According to r²SCAN, NbVPt2 (Cmmm) has an electrons per atom (filled shells, Nb 4d) of 4.3, a band centre from the Fermi level (filled shells, Nb 4d) of -2.81 eV, an electrons per atom (filled shells, V 3d) of 3.8, a band centre from the Fermi level (filled shells, V 3d) of -1.70 eV, an electrons per atom (filled shells, Pt 5d) of 8.8 and a band centre from the Fermi level (filled shells, Pt 5d) of -4.23 eV.

According to r2SCAN+rVV10, ZnGaAlTe4 (I-4) has an electrons per atom (filled shells, Zn 3d) of 10, a band centre from the valence band top (filled shells, Zn 3d) of -6.85 eV, an electrons per atom (filled shells, Ga 4s) of 1.2, a band centre from the valence band top (filled shells, Ga 4s) of -6.95 eV, an electrons per atom (filled shells, Ga 4p) of 1.9 and an electrons per atom (filled shells, Al 3p) of 1.8.

According to r²SCAN, V2CrFe (Fm-3m) has a unscreened plasma energy of free electrons of 4.38 eV, a lowest plasmon of 10.31 eV, a sunlight absorbed by an opaque piece of 41 %, a daylight through a 10 nm film of 17 % and a mean interband ε2 from 800 to 2500 nm of 41.

According to r²SCAN, Ca2YRhO6 (P21/c) has a nearest neighbours (Rh–O) of 1.95 Å, a nearest neighbours (Y–O) of 2.21 Å and a nearest neighbours (Ca–O) of 2.34 Å.

According to r2SCAN+rVV10, C8H5FeNO2S (P-1) has a formation energy of -0.13 eV per atom.

According to r2SCAN+rVV10 shifted to the HSE06 gap, CeSe4Br6 (P-1) has a refractive index at 589 nm (at 52° from b) of 2.14, a refractive index at 589 nm (at 45° from c) of 3.28 and a refractive index at 589 nm (at 39° from b) of 3.16.

At the HSE level, Mg3FeO4 (P-1) shows a computed band gap of 3.33 eV.

At the r²SCAN level, ScMnB4 (Pbam) shows a mean Bader basin volume (Sc) of 9.2 Å³, a mean Bader basin volume (Mn) of 9.1 Å³ and a mean Bader basin volume (B) of 8.6 Å³.